First-principles data

According to DFT (PBE), Al2I3KS2 in No. 2 has a formation enthalpy of -1.05 eV/atom.

According to r2SCAN meta-GGA, FeSiTa in No. 62 has a stabilization energy of the best altermagnetic state over the best non-altermagnetic state of 30.6 meV per magnetic atom, an average AM spin splitting of 0.081 eV, a maximum altermagnetic spin splitting of 0.43 eV and a transport spin polarization for the optimal current direction of 4 %.

According to r2SCAN meta-GGA, LiAgFe2Te4 in Pm has a maximum local magnetic moment of 3.45 μB, a magnetization of 0.00 T and an E(lowest non-FM order) − E(FM) of -383 meV per magnetic atom.

According to r2SCAN meta-GGA, Lu3Rh9Si2Sn3 in No. 189 has a magnetic moment of 0.00 μB per atom.

At the r²SCAN+U level, β-mercuric chromate shows a magnetic moment of 0.00 μB per atom.

At the r²SCAN+rVV10 level, Cs2AgRhCl6 in Fm-3m shows a V/N of 25.7 Å3/atom.

According to r²SCAN+rVV10, Cs2F6LiV in No. 139 has a maximum local magnetic moment of 1.52 μB, a magnetization of 0.15 T and an E(lowest non-FM order) − E(FM) of 0.0 meV per magnetic atom.

At the r2SCAN meta-GGA level, K2CoH7 in Imm2 (no spin) shows a formation enthalpy of -0.22 eV/atom.